First-principles data

| formula | symmetry | case | functional | remark | result |
|---|---|---|---|---|---|
| ScRhNi$_{2}$ | P4/mmm, No. 123 | - | PBEsol | - | density of states within about 0.2 eV of the Fermi energy 1.105 states/eV per atom; average electron speed at the Fermi level 2.677 10⁵ m/s; spin polarization near the Fermi level -16.30 %; Hill-averaged shear modulus G$_{H}$ 80.05 GPa; Young's modulus E in the Hill approximation 209.0 GPa; stiffness matrix element C11 251.3 GPa |
| PdO2F | C2221 | - | r2SCAN | - | density of states within about 0.2 eV of the Fermi energy 0.458 states/eV per atom |
| GeSi$_{8}$C | R3m, No. 160 | at p = 16 GPa | PBEsol | - | density of states within about 0.2 eV of the Fermi energy 0.122 states/eV per atom |
| ordered Zr$_{0.5}$Hf$_{0.5}$Ru | P4/mmm, No. 123 | in the unit cell of ZrTaRu$_{2}$ | WC | - | density of states within about 0.2 eV of the Fermi energy 0.355 states/eV per atom; average electron speed at the Fermi level 5.025 10⁵ m/s |
| NiTaZrSi3 | Amm2 | - | LDA | - | density of states within about 0.2 eV of the Fermi energy 0.505 states/eV per atom |
| YScCuNi | F-43m | on the lattice of YScIrNi | SCAN | - | density of states within about 0.2 eV of the Fermi energy 0.691 states/eV per atom; average electron speed at the Fermi level 4.962 10⁵ m/s; max. atomic spin moment m$_{s}$ 0.000 μB |
| ordered Sn$_{0.9}$Si$_{0.1}$ | R3m, No. 160 | (0001) in-plane biaxial strain of +1% | PBEsol | - | density of states within about 0.2 eV of the Fermi energy 0.077 states/eV per atom; strain-induced change in total energy 1.920 meV atom⁻¹; ⟨σ$_{∥}$⟩ (tension positive) 0.910 GPa |
| SnTiSe$_{2}$Te$_{2}$ | P2/m, No. 10 | - | rVV10+SOC | - | density of states within about 0.2 eV of the Fermi energy 0.445 states/eV per atom |
| TiZn2Sb | P4/mmm | - | PBEsol | - | density of states within about 0.2 eV of the Fermi energy 0.682 states/eV per atom; direction-averaged ω$_{p}$ 5.868 eV; ab-plane unscreened plasma frequency 5.939 eV; c-axis unscreened plasma energy 5.722 eV; product of resistivity and electron mean free path, averaged over directions 9.220 10⁻¹⁶ Ω m²; basal-plane resistivity scaling figure of merit (ρ$_{0λ}$) 9.063 10⁻¹⁶ Ω m² |
| ZrWMoN2 | Cc | - | HSE06 | - | density of states within about 0.2 eV of the Fermi energy 0.242 states/eV per atom |
| Au$_{3}$Cu$_{2}$In | P-6m2, No. 187 | - | r²SCAN+SOC | doubtful | density of states within about 0.2 eV of the Fermi energy 0.255 states/eV per atom |
| Nb$_{4}$SnC$_{2}$P | P-6m2, No. 187 | in the unit cell of Nb$_{4}$GaC$_{2}$P | TM | - | density of states within about 0.2 eV of the Fermi energy 0.395 states/eV per atom |